DFT results

Formula	Symmetry	Method	Magnetization M [Bohr magnetons per atom]
YRu2As2	I4/mmm	r2SCAN	0.00
CsN3	R-3m	r2SCAN	0.00
LaYCF	P-3m1	r2SCAN	0.00
CrB-type ScSi	-	r2SCAN+rVV10	0.00
CdTaS2	P-6m2	rev-vdW-DF2	0.00
Cs3OF	R-3	r2SCAN	0.00
Na2Ca3I8	R-3m	r2SCAN	0.00
CsLiHf2S5	Cmcm	r2SCAN+rVV10	0.00